According to harmonic phonons (r2SCAN+U, with PBEsol+U's Born charges), Gd2Mn2O7 (Fd-3m) has a lowest optical phonon at Γ (negative if imaginary) by r2SCAN+U of 49 cm⁻¹, a highest phonon at Γ without the LO shift by r2SCAN+U of 673 cm⁻¹, a lowest phonon among the waves that double the cell (negative if imaginary) by r2SCAN+U of 51 cm⁻¹, a most imaginary phonon (negative, or 0 if there is none) by r2SCAN+U of 0 cm⁻¹, a top of the phonon spectrum by r2SCAN+U of 702 cm⁻¹ and a mean phonon frequency by r2SCAN+U of 364 cm⁻¹.